Calculations on Al$_{2}$GaLuO$_{6}$ in R3, rhombohedral with PBEsol yield a softest optical mode frequency at q = 0 (negative if unstable) of 146.6 cm-1.
Calculations on Cd$_{2}$GeO$_{6}$Si in R3, rhombohedral with PBEsol yield a softest optical mode frequency at q = 0 (negative if unstable) of 112.1 cm-1, an average ε$_{∞}$ of 4.453, a directionally averaged long-wavelength refractive index of 2.110 and a n$_{e}$ − n$_{o}$ of 0.055.
With PBE+D3(BJ), we obtain for GaIn$_{3}$S$_{2}$Se$_{2}$ in P3m1, trigonal (-3% biaxial strain in (0001), no Poisson relaxation) a softest optical mode frequency at q = 0 (negative if unstable) of 21.91 cm-1.
Calculations on AsGaInP in R3m, rhombohedral (biaxially strained by -1.5% in the (0001) plane) with GFN1-xTB (tight binding) yield a softest optical mode frequency at q = 0 (negative if unstable) of 31.68 cm-1.
Calculations on AlGaInN$_{3}$ in P3m1, trigonal with SevenNet-0 (machine-learned potential) yield a softest optical mode frequency at q = 0 (negative if unstable) of 93.42 cm-1.
With PBE, we obtain for Al$_{2}$NiRu in P4/mmm, tetragonal a softest optical mode frequency at q = 0 (negative if unstable) of 158.5 cm-1.
With MACE-MPA-0 (machine-learned potential), we obtain for ordered NiGe$_{0.125}$Si$_{0.875}$ in R3, rhombohedral a softest optical mode frequency at q = 0 (negative if unstable) of 125.6 cm-1.
With PBEsol, we obtain for BiTiO3 in R-3c a softest optical mode frequency at q = 0 (negative if unstable) of 64.32 cm-1.
With vdW-DF-C09, we obtain for Cs$_{2}$HgS in Fm-3m, cubic a softest optical mode frequency at q = 0 (negative if unstable) of 61.55 cm-1.
With PBEsol, we obtain for sodium metasilicate (Na$_{2}$SiO$_{3}$) in Cmc2$_{1}$, orthorhombic a softest optical mode frequency at q = 0 (negative if unstable) of 135.6 cm-1, an average ε$_{∞}$ of 2.454 and a directionally averaged long-wavelength refractive index of 1.567. Experiment gives it a refractive index of 1.52 (298 K, solid).
Calculations on Al$_{2}$In in P-3m1, trigonal with SevenNet-l3i5 (machine-learned potential) (remark: doubtful: it relaxed to a cell whose proportions differ from the given one's by over 8%) yield a softest optical mode frequency at q = 0 (negative if unstable) of 39.25 cm-1.
With PBE, we obtain for ordered Mg$_{0.75}$Cd$_{0.25}$F$_{2}$ in Pm-3m, cubic a softest optical mode frequency at q = 0 (negative if unstable) of -169.2 cm-1, an average ε$_{∞}$ of 2.313, a directionally averaged long-wavelength refractive index of 1.521 and a n$_{e}$ − n$_{o}$ of 0.000.
Calculations on ordered Si$_{0.5}$Ge$_{0.5}$ in R3m, rhombohedral (biaxially strained by +1.6% in the (0001) plane) with PET-MAD-S 1.6 (machine-learned potential) yield a softest optical mode frequency at q = 0 (negative if unstable) of 102.2 cm-1.
Calculations on AlBN$_{4}$Y$_{2}$ in Pmm2, orthorhombic with PET-OMAD-S (machine-learned potential) yield a softest optical mode frequency at q = 0 (negative if unstable) of -465.7 cm-1.
Calculations on lutetium niobate (LuNbO$_{4}$) in P-4m2, tetragonal with PBE yield a softest optical mode frequency at q = 0 (negative if unstable) of -185.1 cm-1.
With PBE+D3(BJ), we obtain for ordered AlSe$_{0.75}$S$_{0.25}$ in P3m1, trigonal (biaxially strained by -0.5% in the (0001) plane) a softest optical mode frequency at q = 0 (negative if unstable) of 23.50 cm-1.
With PBEsol, we obtain for AlIrRuTi in P4mm, tetragonal (+2% [110] uniaxial strain, lateral dimensions fixed) a softest optical mode frequency at q = 0 (negative if unstable) of 135.0 cm-1.
Calculations on H$_{2}$NbO$_{6}$Ta in R-3, rhombohedral with r2SCAN yield a softest optical mode frequency at q = 0 (negative if unstable) of -1530 cm-1, an average ε$_{∞}$ of 6.527, a directionally averaged long-wavelength refractive index of 2.555 and a n$_{e}$ − n$_{o}$ of -0.024.
With SevenNet-0 (machine-learned potential), we obtain for lanthanum tantalate (LaTaO$_{4}$) in Pmn2$_{1}$, orthorhombic (cell parameters taken from LuTaO$_{4}$) a softest optical mode frequency at q = 0 (negative if unstable) of -25.72 cm-1.
With MACE-MPA-0 (machine-learned potential), we obtain for Al$_{4}$As$_{2}$NP in Cm, monoclinic a softest optical mode frequency at q = 0 (negative if unstable) of 84.03 cm-1.
Calculations on GaP$_{4}$Sc$_{3}$ in Cm, monoclinic with PET-MAD-S 1.6 (machine-learned potential) yield a softest optical mode frequency at q = 0 (negative if unstable) of 53.04 cm-1.
With MACE-MPA-0 (machine-learned potential), we obtain for CaO$_{6}$PbTi$_{2}$ in R3m, rhombohedral a softest optical mode frequency at q = 0 (negative if unstable) of -140.5 cm-1.
With PET-OMAD-S (machine-learned potential), we obtain for WMo2 in P-3m1 (-2.4% uniaxial strain along [0001]) a softest optical mode frequency at q = 0 (negative if unstable) of 167.8 cm-1.
Calculations on CHf$_{2}$N in P4/mmm, tetragonal (biaxially strained by -2.4% in the (001) plane) with PBE yield a softest optical mode frequency at q = 0 (negative if unstable) of 155.0 cm-1.
Calculations on CsKMgSe$_{2}$ in P-4m2, tetragonal with PBEsol yield a softest optical mode frequency at q = 0 (negative if unstable) of 53.78 cm-1, an average ε$_{∞}$ of 4.572 and a directionally averaged long-wavelength refractive index of 2.138.
Calculations on BiGaN$_{2}$ in R-3m, rhombohedral with optB88-vdW yield a softest optical mode frequency at q = 0 (negative if unstable) of -136.8 cm-1.
With PBEsol, we obtain for a sheet of BiSbSe3 (+4.8% biaxial strain in its plane) a softest optical mode frequency at q = 0 (negative if unstable) of 43.88 cm-1.
With TPSS, we obtain for tetragonal germanium dioxide (P = 12 GPa) a softest optical mode frequency at q = 0 (negative if unstable) of 114.2 cm-1.
With r²SCAN+D3(BJ)-ATM, we obtain for ordered MoSe$_{1.25}$Te$_{0.75}$ in Pm, monoclinic (biaxially strained by -1.5% in the (001) plane) a softest optical mode frequency at q = 0 (negative if unstable) of 22.25 cm-1.
With LDA, we obtain for Mg3ZnO4 in P4/mmm (-4.5% uniaxial strain along [001], other dimensions held) a softest optical mode frequency at q = 0 (negative if unstable) of 152.5 cm-1, an average ε$_{∞}$ of 3.488, a directionally averaged long-wavelength refractive index of 1.868 and a n$_{e}$ − n$_{o}$ of -0.057.
Calculations on Na$_{2}$OSe in P-6m2, hexagonal with SevenNet-0 (machine-learned potential) yield a softest optical mode frequency at q = 0 (negative if unstable) of 42.92 cm-1.
Calculations on AlInPt in F-43m, cubic (biaxially strained by +1.2% in the (001) plane) with LDA yield a softest optical mode frequency at q = 0 (negative if unstable) of 162.4 cm-1.